According to r²SCANh, Ag2HgSiSe4 (Pmn2_1, orthorhombic) has a calculated least direct gap of 1.00 eV, a calculated band gap with spin-orbit coupling of 0.99 eV, a density of 6.14 g/cm³ and an energy above competing phases of 1 meV/atom. According to r²SCAN+rVV10, Sc5SbSe4 (Immm) has a bulk modulus of 86 GPa.